{"formula": "HfNb3O8", "sg": "Pmmm", "xc": "r2SCAN", "density of states within about 0.4 eV of the Fermi level [states/eV per atom]": 0.410}
{"formula": "Ag3Sb", "sg": "Pmm2", "case": "cadmium-for-silver substitution (CdAg) (site 3 of 3), Cd doping level: 4.17%", "xc": "PBE", "density of states within about 0.4 eV of the Fermi level [states/eV per atom]": 0.307}
{"formula": "Ti3Nb3Al2C4", "sg": "P-3m1", "xc": "optB88-vdW", "density of states within about 0.4 eV of the Fermi level [states/eV per atom]": 0.315}
{"formula": "GaAlNAs", "sg": "P3m1", "case": "neutral antisite aluminum on the gallium sublattice (AlGa) (4-fold site), supercell size: 32 atoms", "xc": "r2SCAN", "density of states within about 0.4 eV of the Fermi level [states/eV per atom]": 0.074}
{"formula": "B1 ZrN", "xc": "revPBE", "density of states within about 0.4 eV of the Fermi level [states/eV per atom]": 0.328}
{"formula": "Ru2Al3", "sg": "I4/mmm", "case": "In substituting for Al (next to 9 Al and 5 Ru), 1 in 27", "xc": "r2SCAN", "density of states within about 0.4 eV of the Fermi level [states/eV per atom]": 0.287}
{"formula": "D023 ZrAl3", "sg": "I4/mmm", "case": "neutral Zr-on-Al antisite (site 1 of 3), 40-atom cell", "xc": "LDA", "density of states within about 0.4 eV of the Fermi level [states/eV per atom]": 0.374}
{"formula": "ordered Sn0.1Ge0.9", "sg": "Cm", "case": "neutral germanium vacancy (VGe) (site 5 of 9), supercell size: 30 atoms", "xc": "LDA", "density of states within about 0.4 eV of the Fermi level [states/eV per atom]": 0.218}
{"formula": "ordered Ta0.5Nb0.5C", "sg": "P-6m2", "case": "neutral tantalum vacancy (VTa), supercell size: 36 atoms", "xc": "PBEsol", "density of states within about 0.4 eV of the Fermi level [states/eV per atom]": 0.592}
{"formula": "ordered LuSe0.25S0.75", "sg": "Pm-3m", "xc": "r2SCAN", "density of states within about 0.4 eV of the Fermi level [states/eV per atom]": 0.388, "shear modulus (Hill average) [GPa]": 43.49, "Young's modulus (Hill average) [GPa]": 114.8, "highest zone-centre vibration of the computed cell [cm⁻¹]": 277.4, "energy of mixing from LuS and LuSe in the Fm-3m structure [meV/atom]": 22.17}
{"formula": "PbSiGe2", "sg": "P-4m2", "case": "Ga substituting for Si, 12.5% Ga", "xc": "PBEsol", "density of states within about 0.4 eV of the Fermi level [states/eV per atom]": 0.157}
{"formula": "TaNb2W3C5", "sg": "Cm", "xc": "r2SCAN", "density of states within about 0.4 eV of the Fermi level [states/eV per atom]": 0.370, "energy of mixing from Nb3W3C5 and Ta3W3C5 in the Cm structure [meV/atom]": -3.499}
{"formula": "TiSTe", "case": "sheet, under +3% of biaxial strain in its plane", "xc": "PBE", "density of states within about 0.4 eV of the Fermi level [states/eV per atom]": 0.372}
{"formula": "ScNi2", "sg": "Fd-3m", "xc": "revTPSS", "density of states within about 0.4 eV of the Fermi level [states/eV per atom]": 0.786}
{"formula": "IrNi7Ge2Si6", "sg": "Pm", "xc": "LDA", "density of states within about 0.4 eV of the Fermi level [states/eV per atom]": 0.299}
{"formula": "Hf2Zr2C3N", "sg": "R-3m", "case": "Mo substituting for Hf, 1 in 8", "xc": "PBEsol", "density of states within about 0.4 eV of the Fermi level [states/eV per atom]": 0.245}
{"formula": "fcc Mg", "case": "neutral interstitial hydrogen (H(i)), supercell size: 36 atoms", "xc": "PBEsol", "density of states within about 0.4 eV of the Fermi level [states/eV per atom]": 0.445}
{"formula": "Pt2PbO4", "sg": "P-1", "case": "N substituting for O (site 4 of 4), 12.5% N", "xc": "LDA", "density of states within about 0.4 eV of the Fermi level [states/eV per atom]": 0.346}
{"formula": "TiCo2NiSi2", "sg": "Pmc21", "xc": "WC", "density of states within about 0.4 eV of the Fermi level [states/eV per atom]": 0.675}
{"formula": "Ti3Fe5", "sg": "Im-3m", "case": "cobalt-for-titanium substitution (CoTi), Co doping level: 8.33%", "xc": "PBEsol", "density of states within about 0.4 eV of the Fermi level [states/eV per atom]": 0.720, "spin polarisation near the Fermi level [%]": 1.94, "net spin moment of the cell [μB]": 23.69, "largest spin moment on one atom [μB]": 2.443}
{"formula": "ordered Pt5Ga0.5Al0.5P", "sg": "Pmmm", "case": "neutral phosphorus vacancy (VP), supercell size: 28 atoms", "xc": "PBEsol", "remark": "doubtful", "density of states within about 0.4 eV of the Fermi level [states/eV per atom]": 0.505}
{"formula": "Ag6InSn", "sg": "P4/mmm", "case": "mercury-for-indium substitution (HgIn), 1 out of 4", "xc": "PBEsol", "density of states within about 0.4 eV of the Fermi level [states/eV per atom]": 0.297}
{"formula": "Sr2TiRuO6", "sg": "P4/mmm", "case": "nitrogen-for-oxygen substitution (NO) (next to 2 Ru), N doping level: 16.7%", "xc": "PBE", "density of states within about 0.4 eV of the Fermi level [states/eV per atom]": 0.282}
{"formula": "HfWN2", "sg": "P-6", "xc": "r2SCAN", "density of states within about 0.4 eV of the Fermi level [states/eV per atom]": 0.150}
{"formula": "Ta5NbN6", "sg": "P-6", "case": "neutral N vacancy, 36-atom cell", "xc": "PBEsol", "density of states within about 0.4 eV of the Fermi level [states/eV per atom]": 0.194}
{"formula": "α-TiCl3", "sg": "R-3", "case": "Sn substituting for Ti, 25% Sn", "xc": "LDA", "density of states within about 0.4 eV of the Fermi level [states/eV per atom]": 0.557, "spin polarisation near the Fermi level [%]": 70.43, "net spin moment of the cell [μB]": 1.965, "largest spin moment on one atom [μB]": 1.072}
{"formula": "LaAl2Ge2", "sg": "P-3m1", "case": "silicon-for-germanium substitution (SiGe), 1 out of 12", "xc": "optB86b-vdW", "density of states within about 0.4 eV of the Fermi level [states/eV per atom]": 0.371}
{"formula": "TaSeS", "case": "2D sheet", "xc": "PBEsol", "remark": "doubtful", "density of states within about 0.4 eV of the Fermi level [states/eV per atom]": 0.618}
{"formula": "LaCrGe3", "sg": "P63/mmc", "case": "manganese-for-chromium substitution (MnCr), Mn doping level: 25%", "xc": "PBEsol", "density of states within about 0.4 eV of the Fermi level [states/eV per atom]": 0.460, "spin polarisation near the Fermi level [%]": -8.35, "net spin moment of the cell [μB]": 4.701, "largest spin moment on one atom [μB]": 1.436}
{"formula": "SrCo2As2", "sg": "I4/mmm", "case": "silicon-for-arsenic substitution (SiAs), Si doping level: 25%", "xc": "r2SCAN", "density of states within about 0.4 eV of the Fermi level [states/eV per atom]": 0.517, "spin polarisation near the Fermi level [%]": 13.13, "net spin moment of the cell [μB]": 2.86, "largest spin moment on one atom [μB]": 0.755}
{"formula": "ZrTiSi2", "sg": "P21/m", "case": "Al substituting for Si (next to 2 Si, 3 Ti and 4 Zr), 25% Al", "xc": "LDA", "density of states within about 0.4 eV of the Fermi level [states/eV per atom]": 0.473}
{"formula": "inverse perovskite Sc3AlN", "xc": "rVV10", "density of states within about 0.4 eV of the Fermi level [states/eV per atom]": 0.433}